1. wurtzite AlN with Mg on 6.25% of the cation sites and W on 2.08% of the cation sites, stress-free, one quasi-random Al44Mg3WN48 cell, single domain: PBEsol (remark: the same calculation in r2SCAN+rVV10 missed its lab check) piezo coefficient d33 7.8 pm/V, piezo coefficient d31 -3.0 pm/V, piezo coefficient d15 -3.1 pm/V, effective d33,f of a film clamped by its substrate, along c 5.70 pm/V
2. chromium-doped HfO2 in the polar Pca2_1 phase, Cr on 18.8% of cation sites with compensating V_O on 4.69% of O sites, σ = 0, Hf26Cr6O61 SQS (one configuration), monodomain, direction 1 = longest axis, direction 3 = +P defined from the fluorite structure: r2SCAN (remark: not checked against measurements; uncertain, as one strain is very soft) piezo coefficient d33 -5.5 pm/V, piezo coefficient d31 -2.6 pm/V, piezo coefficient d32 -2.8 pm/V, piezo coefficient d15 -8.9 pm/V, piezo coefficient d24 1.4 pm/V
3. wurtzite ZnO with Se on 4.17% of the anion sites, stress-free, Zn48O46Se2 cell, single domain: r2SCAN+rVV10 (remark: this method missed its lab check) piezo coefficient d33 12.0 pm/V, piezo coefficient d31 -6.0 pm/V, piezo coefficient d15 -14.1 pm/V, effective d33,f of a film clamped by its substrate, along c 5.90 pm/V
4. wurtzite AlN doped with 8.33% In on the cation sites, with the dopants aligned in continuous columns along the c axis, variable-cell relaxation to zero stress, Al44In4N48 supercell, single-domain state: PBEsol (remark: the same calculation in r2SCAN+rVV10 missed its lab check) piezo coefficient d33 5.7 pm/V, piezo coefficient d31 -2.5 pm/V, piezo coefficient d15 -3.5 pm/V, effective d33,f of a film clamped by its substrate, along c 4.26 pm/V
5. wurtzite GaN with Ca on 25% of the cation sites and Zr on 25% of the cation sites, stress-free, one quasi-random Ga24Ca12Zr12N48 cell, single domain: r2SCAN+rVV10 (remark: this method missed its lab check) piezo coefficient d33 35.8 pm/V, piezo coefficient d31 -13.1 pm/V, piezo coefficient d15 -4.3 pm/V, effective d33,f of a film clamped by its substrate, along c 16.05 pm/V
6. wurtzite Al0.83Sc0.17N alloyed with Lu at 16.7% of the cation sites, cell and ions relaxed to zero stress, one Al32Sc8Lu8N48 SQS cell, single ferroelectric domain: r2SCAN+rVV10 (remark: this method missed its lab check) piezo coefficient d33 18.6 pm/V, piezo coefficient d31 -7.1 pm/V, piezo coefficient d15 -3.0 pm/V, effective d33,f of a film clamped by its substrate, along c 10.22 pm/V
7. polar orthorhombic (Pca21) HfO2 with Al on 6.25% of the cation sites and Nb on 6.25% of the cation sites, stress-free, one quasi-random Hf28Al2Nb2O64 cell, single domain, axis 1 the long one and 3 along the polarization as counted from fluorite: r2SCAN (remark: not checked against measurements) piezo coefficient d33 -1.7 pm/V, piezo coefficient d31 -8.7 pm/V, piezo coefficient d32 -1.5 pm/V, piezo coefficient d15 -7.4 pm/V, piezo coefficient d24 7.6 pm/V, effective d33,f of a film clamped by its substrate, along c -3.94 pm/V
8. wurtzite Al0.67Sc0.33N with Zn on 4.17% of the cation sites and Hf on 4.17% of the cation sites, stress-free, one quasi-random Al28Sc16Hf2Zn2N48 cell, single domain: HSE06 (remark: the same calculation in r2SCAN+rVV10 missed its lab check) piezo coefficient d33 28.6 pm/V, piezo coefficient d31 -10.2 pm/V, piezo coefficient d15 -2.3 pm/V, effective d33,f of a film clamped by its substrate, along c 14.19 pm/V